DFT (r2SCAN) run on hexagonal silicon(IV) oxide (P6322), (10-10) slab, terminated by half a plane of O over Si2O finished: E_surf = 0.6 J/m² [experiment: SiO2 (quartz, P3121): surface energy = 1 J/m² (single crystal, (10-10) face)]
r2SCAN+U run on monoclinic Ba3Zr2MoO9 (C2/m), (100) slab, terminated by half a plane of O over BaZrO finished: E_surf = 1.5 J/m²
r2SCAN+rVV10 run on orthorhombic GaSbS3 (Pnma), (001) slab, terminated by S over Sb finished: E_surf = 0.2 J/m²
DFT (r2SCAN) run on monoclinic Ba8RhPtAu2 (P2/m), (10-1) slab, terminated by 2 Ba over 2 Ba and RhPtAu2 finished: E_surf = 0.4 J/m²
r2SCAN+U run on orthorhombic BaMoOF4 (Pbcm), (110) slab, terminated by F over Ba finished: E_surf = 0.4 J/m²
DFT (r2SCAN) run on tetragonal Ti3As (P42/n), (100) slab, terminated by Ti over As and Ti finished: E_surf = 1.9 J/m²
DFT (r2SCAN) run on monoclinic Au4In (C2/m), (20-1) slab, terminated by half a plane of In over Au finished: E_surf = 0.9 J/m²
DFT (r2SCAN) run on rhombohedral Ni3Tl2S2 (R-3m), (0001) slab, terminated by half a plane of Tl over S finished: E_surf = 0.3 J/m²
r2SCAN+rVV10 run on monoclinic CuC4ONH7Cl (C2/m), (100) slab, terminated by O (out of CuC2ONH2) over H (out of 3 H), C, CH2, 2 H (out of 3 H), CuC2NH2 (out of CuC2ONH2) and 2 Cl finished: E_surf = 0.1 J/m²
r2SCAN+rVV10 run on orthorhombic Sc3Sb2Te (Immm), (010) slab, terminated by Sc3Sb2Te over Sc3Sb2Te finished: E_surf = 0.7 J/m²
DFT (r2SCAN) run on Sc3FeSi3 (C2/m), (001) surface, ending in ScSi over Sc finished: E_surf = 1.5 J/m²
DFT (r2SCAN) run on orthorhombic TaSbO4 (Pnna), (010) slab, terminated by half a plane of Sb over O finished: E_surf = 0.5 J/m²